formula & symmetry & functional & formation enthalpy [eV atom⁻¹] \\
\hline
Cs$_2$Rb$_2$Sn$_9$ & Imm2 & GGA-PBE & -0.24 \\